DFT results

Cr4SiSe8 (F-43m) | DFT-r2SCAN | first-order pressure coefficient of the electronic gap: -8.4 meV/GPa | calculated volume deformation potential of the band gap a_V: 0.47 eV | calculated logarithmic volume derivative of the minimum direct bandgap: 0.44 eV | logarithmic volume derivative of the magnetic moment: 0.49 | bulk modulus −V(∂P/∂V): 56.0 GPa